First-principles data

Formula  Symmetry  Case  Theory  Remark  Result
Ag$_{2}$AsSe$_{4}$Zn  I-4, no. 82  -  PET-MAD-S 1.6 (machine-learned potential)  -  cell volume per atom 25.7 A^3/atom
intermetallic LuPb$_{2}$  I4/mmm, no. 139  (100) facet, 9.6 Å thick layer  DFT (r2SCAN)  -  electronic DOS in a window of about ±0.2 eV centered on the Fermi energy 0.853 states/eV per atom
niobium silicide (Nb$_{6}$Si$_{5}$)  C2/c, no. 15  -  vdW-DF-C09  -  electronic DOS in a window of about ±0.4 eV centered on the Fermi energy 0.542 states/eV per atom
Cd$_{3}$S$_{2}$Se  Immm, no. 71  neutral $\mathrm{v_{Cd}}$ (site 1 of 2), supercell size: 30 atoms  DFT (r2SCAN)  -  average outward displacement of the defect's nearest neighbors 0.100 Å; displacement d$_{max}$ of the most displaced host atom 0.149 Å
intermetallic Y$_{3}$Rh$_{2}$NiIn$_{3}$  P31m, no. 157  $\mathrm{Sc_{Y}}$, substituted fraction x = 1/9  BEEF-vdW  -  electronic DOS in a window of about ±0.4 eV centered on the Fermi energy 0.660 states/eV per atom
KHS  R3m  (11-20) surface, 12.3 Å film  DFT (PBEsol)  doubtful: this method may have relaxed the cell to another structure than the given one  surface energy γ 0.22 J/m²
Ba5Bi2P  P-1  neutral Ba vacancy (13-fold site), 32-atom cell, from the pure elements  rev-vdW-DF2  doubtful: it includes the strain energy of another functional's geometry  defect formation energy 0.61 eV
Ca5ZnO6  C2/m  -  SevenNet-0 (machine-learned potential)  -  Voigt–Reuss–Hill shear modulus 56.60 GPa; Hill-averaged Young's modulus 144.2 GPa; isotropic Poisson ratio (VRH) 0.274; longitudinal acoustic velocity (polycrystalline average) 6.988 km s⁻¹; speed of sound (shear waves, polycrystal) 3.900 km s⁻¹; elastic Debye temperature θ$_{D}$ 543.5 K
CuSTeY  P2$_{1}$/c, no. 14  (010) facet, 7.4 Å thick layer  DFT (PBEsol)  -  surface energy γ 0.86 J/m²
IrPTe  Pbca, no. 61  -  hybrid DFT (HSE06)  -  calculated bandgap 1.62 eV
intermetallic MoPt$_{5}$  P-62m, no. 189  (10-10) facet, 4.1 Å thick layer  PET-OMat-S (machine-learned potential)  -  surface energy γ 2.02 J/m²
barium scandium iridium oxide (BaScIrO$_{6}$)  P312, no. 149  -  DFT (PBEsol)  without LO-TO splitting  ω$_{max}$(Γ) 719 cm^-1
sodium lithium titanium fluoride (NaLiTiF$_{6}$)  P312, no. 149  -  SevenNet-0 (machine-learned potential)  -  Voigt–Reuss–Hill shear modulus 24.36 GPa; Hill-averaged Young's modulus 62.74 GPa; ω$_{max}$(Γ) of the simulation cell 567.2 cm^-1; excess enthalpy over a mechanical mixture of P-31m Li$_{2}$TiF$_{6}$ and P-31m Na$_{2}$TiF$_{6}$ 12.02 meV/atom; isotropic Poisson ratio (VRH) 0.288; longitudinal acoustic velocity (polycrystalline average) 5.271 km s⁻¹
intermetallic MoPd$_{7}$  I4/mmm, no. 139  -  MEAM (force field)  -  Voigt–Reuss–Hill shear modulus 55.56 GPa; Hill-averaged Young's modulus 153.1 GPa; second-order elastic constant C$_{11}$ 248.7 GPa; second-order elastic constant C$_{12}$ 184.3 GPa; second-order elastic constant C$_{13}$ 189.4 GPa; second-order elastic constant C$_{33}$ 252.6 GPa
intermetallic Sc$_{4}$Pt$_{2}$AgZn  R-3m, no. 166  (11-20) facet, 11.6 Å thick layer  DFT (r2SCAN)  -  mean nearest-neighbor separation 2.767 Å; distance between the top and bottom atomic planes of the slab 9.455 Å; min. internuclear distance 2.621 Å
Zn2GaPN4  I-4  (100) surface, 6.7 Å film  vdW-DF2  doubtful: the cell's symmetry or starting geometry may have kept it from a lower structure  electron affinity (EA) 6.35 eV